First-principles data

compound & space group & case & functional & remark & surface formation energy [J m⁻²] \\
\hline
(110) Zn$_{16}$Ti$_7$GeO$_{32}$ surface & C2/m & - & r²SCAN & - & 1.24 \\
(111) Pb$_2$InI$_5$ surface & I4/mcm & - & r2SCAN+rVV10 & - & 0.26 \\
(210) Hf$_2$Co$_2$Zn surface & P4/mbm & - & r²SCAN & - & 1.97 \\
(301) Ti$_2$ReB$_2$ surface & P4/mbm & - & r²SCAN & - & 3.64 \\
(01-12) LiNbO3-type LiTaO$_3$ surface & - & - & r2SCAN+rVV10 & - & 1.27 \\
(10-2) Tm$_2$S$_3$ surface & P2$_1$/m & - & r²SCAN & - & 0.77 \\
(111) Co$_{16}$Si$_{15}$As surface & Fm-3m & - & r²SCAN & - & 1.16 \\
(10-10) ordered Mg$_{0.5}$Zn$_{0.5}$O surface & P3m1 & - & r2SCAN+rVV10 & - & 1.47 \\
(111) Ti$_6$PtBi surface & Pm-3 & - & r²SCAN & - & 1.75 \\
CoIn8 & P-62m & (0001) surface & r²SCAN & - & 0.46 \\
(110) Pd$_6$CuGa$_2$ surface & P4$_2$/mnm & - & r²SCAN & - & 1.54 \\
Sr3P4 & Fdd2 & (100) surface & r²SCAN & - & 0.64 \\
SrCuGa & P213 & (100) surface & r2SCAN+rVV10 & - & 1.06 \\
(10-17) BiSc(BO$_3$)$_2$ surface & R-3 & - & r2SCAN+rVV10 & - & 0.89 \\
(011) SrSbSe$_3$ surface & P2$_1$2$_1$2$_1$ & - & r2SCAN+rVV10 & - & 0.39 \\
(10-10) Ta$_3$SiC$_2$ surface & P6$_3$/mmc & - & r²SCAN & - & 1.74 \\
(01-1) Mn$_4$Fe$_3$In$_2$ surface & P-1 & - & r²SCAN & - & 1.37 \\
V20Si4C7P & Cmm2 & (110) surface & r²SCAN & - & 2.76 \\
(110) Pd$_4$Ag$_3$ surface & Immm & - & r²SCAN & - & 1.26 \\
(11-21) Ti$_2$Mn$_3$Si surface & P6$_3$/mmc & - & r²SCAN & - & 2.20 \\
(100) SrI2-type CaCl$_2$ surface & - & - & r²SCAN & - & 0.31 \\
(001) Ag$_2$HgSiSe$_3$S surface & Cm & - & r²SCAN & may be polar & 0.71 \\
La4Mg3Sn & R-3m & (01-18) surface & r2SCAN+rVV10 & - & 0.94 \\
BiCu4Al3(SO4)8 & C2/m & (11-1) surface & r²SCAN & - & 0.30 \\
(110) Gd$_3$RuO$_7$ surface & Cmc2$_1$ & - & r²SCAN & - & 1.17 \\
(011) CaTi$_2$SnO$_6$ surface & Amm2 & - & r²SCAN & may be polar & 1.08 \\
(110) elpasolite Cs$_2$NaYF$_6$ surface & - & - & r²SCAN & - & 0.39 \\
(100) Cu$_3$Te$_2$ surface & P4mm & - & r²SCAN & - & 0.27 \\
SrCaZn2 & Pmc21 & (102) surface & r²SCAN & - & 0.62 \\
Pt2Si & I4/mmm & (112) surface & RPBE & - & 1.17 \\
(012) Y$_2$Pd$_5$Zn$_5$ surface & Pmmm & - & r²SCAN & - & 1.36 \\
(10-10) 6H-BaRuO$_3$ surface & P6$_3$/mmc & - & r²SCAN & - & 1.09 \\